Computed values

[r²SCAN molecular dynamics] bare buckled-dimer Si(100)-p(2×2) + Br (6.8 nm⁻²), recoil ejection of Br from the surface, topmost Br, bonded to 1 surface Si atom, initial velocity along the outward normal, 1.18 nm² supercell, T = 0 K (remark: this method missed its lab check on differences between elements' cohesive energies): threshold recoil energy Eth = 4.77 eV, ratio of the threshold recoil energy Tth to the fixed-atom removal energy E_rem = 1.35
[r²SCAN molecular dynamics] bare amorphous HfO2, recoil ejection of O from the surface, outermost O atom with 2 O-Hf bonds to the surface, recoil along the outward surface normal, 1.19 nm² cell, 0 K (remark: not checked against measurements; a learned potential made the glass): threshold recoil energy Eth = 10.2 eV, ratio of the threshold recoil energy Tth to the fixed-atom removal energy E_rem = 1.06
[r²SCAN molecular dynamics] (101) face of low-cristobalite SiO₂ carrying 4.9 F atoms per nm², recoil ejection of F from the surface, topmost F, bonded to 1 surface Si atom, initial velocity along the outward normal, 1.63 nm² supercell, T = 0 K (remark: not checked against measurements): threshold recoil energy Eth = 8.18 eV, ratio of the threshold recoil energy Tth to the fixed-atom removal energy E_rem = 1.16